Calculated properties

With PBEsol, we obtain for monoclinic CuBiO2 (P21/m, no. 11) (-2.25% isotropic strain within the (001) plane) a lattice constant a of 5.898 Å, a lattice constant b of 3.504 Å, a lattice constant c of 6.628 Å, a density of 8.088 g/cm³, a mean distance to the nearest neighbour of 1.909 Å and a shortest distance from Bi to its first shell of neighbours of 2.192 Å. With r2SCAN, we obtain for ScCr4C4 (I4/m) (at 6 GPa) a lattice constant a of 7.700 Å, a lattice constant c of 3.034 Å, a density of 5.557 g/cm³, a mean distance to the nearest neighbour of 1.945 Å, a shortest distance from Cr to its first shell of neighbours of 1.878 Å and a longest distance from Cr to its first shell of neighbours of 1.938 Å. With r2SCAN, we obtain for tetragonal Ba3Sc2Cr2As2O5 (I4/mmm, no. 139) a lattice constant a of 4.171 Å, a lattice constant c of 28.96 Å, a density of 5.509 g/cm³, a mean distance to the nearest neighbour of 2.352 Å, a shortest distance from As to its first shell of neighbours of 2.556 Å and a longest distance from As to its first shell of neighbours of 2.556 Å. Calculations on rhombohedral Sc4RhPd2Ga (R-3m, no. 166) with r2SCAN yield a lattice constant a of 4.656 Å, a lattice constant c of 22.87 Å, a density of 6.558 g/cm³ and a mean distance to the nearest neighbour of 2.808 Å. As measured, SrRuO3 (orthorhombic, Pnma) has a density of 6.484 g/cm³. With r2SCAN, we obtain for SrRuO3 (I4/mcm) a lattice constant a of 5.516 Å, a lattice constant c of 7.973 Å, a density of 6.480 g/cm³ and a mean distance to the nearest neighbour of 2.099 Å. With PBEsol, we obtain for trigonal Cs2NaMnH6 (P-3m1, no. 164) (-1.5% isotropic strain within the (0001) plane) a lattice constant a of 6.082 Å, a lattice constant c of 5.596 Å, a density of 3.240 g/cm³, a mean distance to the nearest neighbour of 2.000 Å, a shortest distance from Cs to its first shell of neighbours of 3.024 Å and a longest distance from Cs to its first shell of neighbours of 3.074 Å. With HSE06, we obtain for rhombohedral Cd5SSeTe3 (R3m, no. 160) (+3% isotropic strain within the (0001) plane) a lattice constant a of 4.619 Å, a lattice constant c of 53.77 Å, a density of 5.294 g/cm³, a mean distance to the nearest neighbour of 2.734 Å, a shortest distance from Te to its first shell of neighbours of 2.832 Å and a longest distance from Te to its first shell of neighbours of 2.838 Å. Calculations on cubic IrRh3 (Pm-3m, no. 221) with r2SCAN yield a lattice constant a of 3.815 Å, a density of 14.97 g/cm³ and a mean distance to the nearest neighbour of 2.698 Å.